Simulation summary

Q: What does DFT-HSE06 give for Se-site Te (Te_Se) in rock-salt ScSe [Fm-3m, No. 225] (1 in 16) (remark: doubtful: it includes the strain energy of another functional's geometry)?
A: The substitutional energy is 1.1 eV.

Task: estimate the MS-B86bl result for Mn-site Bi (Bi_Mn) in tetragonal MnSe4Yb2 [I4_1/amd, No. 141] (1 in 4) (remark: doubtful: it includes the strain energy of another functional's geometry).
Answer: substitutional energy 2.0 eV

Q: What does DFT-HSE06 give for Al substituting for Mg (next to 5 Mg, 8 Rh and 1 Sc) in Mg4ScRh5 [P4/mmm] (1 in 16)?
A: The substitutional energy is -1.6 eV.

Q: What does rMS-RPBEl give for S-site Mo (Mo_S) in rhombohedral GaS [R-3m, No. 166] (1 in 14) (remark: doubtful: it includes the strain energy of another functional's geometry)?
A: The substitutional energy is 5.6 eV.

Task: estimate the vdW-DF result for S-site Ir (Ir_S) in orthorhombic InS [Pnnm, No. 58] (1 in 16) (remark: doubtful: it includes the strain energy of another functional's geometry).
Answer: substitutional energy 3.7 eV

Task: estimate the vdW-DF2 result for Ga-site Cd (Cd_Ga) in hexagonal Ga3RhSc2 [P6_3/mmc, No. 194] (1 in 18) (remark: doubtful: it includes the strain energy of another functional's geometry).
Answer: substitutional energy 0.5 eV

Q: What does DFT-HSE06 give for O-site S (S_O) (2-fold site) in trigonal NaO8Rb3W2 [P-3m1, No. 164] (1 in 24) (remark: doubtful: it includes the strain energy of another functional's geometry)?
A: The substitutional energy is 2.3 eV.

Task: estimate the DFT-HSE06 result for Li substituting for Ni in Cs2Ni3S4 [P63/mmc] (1 in 12) (remark: doubtful: it includes the strain energy of another functional's geometry).
Answer: substitutional energy 0.7 eV

Q: What does DFT (LDA) give for V substituting for Si in A15 Mo3Si [Pm-3n] (1 in 8) (remark: doubtful: it includes the strain energy of another functional's geometry)?
A: The substitutional energy is 1.8 eV.

Q: What does PET-OMat-S (machine-learned potential) give for Ga-site Zn (Zn_Ga) in monoclinic F3GaH3N [C2, No. 5] (1 in 6)?
A: The substitutional energy is 2.0 eV.

Q: What does DFT-HSE06 give for Si-site Ge (Ge_Si) (6-fold site) in rhombohedral Ni3Si4 [R-3m, No. 166] (1 in 16)?
A: The substitutional energy is 0.2 eV.

Q: What does rVV10 give for S-site Se (Se_S) (3-fold site) in stibnite (S3Sb2) (1 in 24)?
A: The substitutional energy is 0.3 eV.

Task: estimate the DFT-PBEsol result for Co substituting for Pt in EuPt2 [Fd-3m] (1 in 16) (remark: doubtful).
Answer: substitutional energy 1.4 eV

Task: estimate the vdW-DF3-opt1 result for Te-site Mg (Mg_Te) in hexagonal GaTe (1 in 16) (remark: doubtful: it includes the strain energy of another functional's geometry).
Answer: substitutional energy 1.8 eV

Q: What does DFT-r2SCAN give for P-site Si (Si_P) in rhombohedral BaNi2O8P2 [R-3, No. 148] (1 in 8) (remark: not the ground state; doubtful: it includes the strain energy of another functional's geometry)?
A: The substitutional energy is 0.9 eV.

Task: estimate the DFT-PBEsol result for Ga-site Sn (Sn_Ga) in trigonal GaNiTa [P31m, No. 157] (1 in 9).
Answer: substitutional energy 1.1 eV

Q: What does MACE-MPA-0 (machine-learned potential) give for O-site C (C_O) (5-fold site) in orthorhombic AlO3Y [Pnma, No. 62] (1 in 24)?
A: The substitutional energy is 8.5 eV.

Task: estimate the r2SCAN+SOC result for Ru-site Rh (Rh_Ru) in CsCl-type RuTi (1 in 16).
Answer: substitutional energy 0.0 eV

Task: estimate the r2SCAN+D3(BJ) result for Be substituting for N in AgNCO [P21/m] (1 in 12).
Answer: substitutional energy 2.2 eV

Q: What does PET-OMat-S (machine-learned potential) give for Pd substituting for Si in Ti3SiO8 [P2/m] (1 in 4)?
A: The substitutional energy is 6.2 eV.

Q: What does DFT-PBEsol give for B-site Ga (Ga_B) in tetragonal B2FeIr5Sc2 [P4/mbm, No. 127] (1 in 8)?
A: The substitutional energy is 1.8 eV.

Task: estimate the DFT-PBEsol result for S substituting for P (4-fold site) in Ca2Pt7GaP3 [F222] (1 in 12) (remark: doubtful: it relaxed to a cell whose proportions differ from the given one's by over 8%).
Answer: substitutional energy 0.2 eV

Q: What does DFT-r2SCAN give for Ge-site Ag (Ag_Ge) in monoclinic Ge2N2O [Cm, No. 8] (1 in 12)?
A: The substitutional energy is 7.4 eV.

Q: What does DFT (LDA) give for Hf substituting for Y (6-fold site) in Y3InN2 [P63/mmc] (1 in 18) (remark: doubtful: it includes the strain energy of another functional's geometry)?
A: The substitutional energy is -0.1 eV.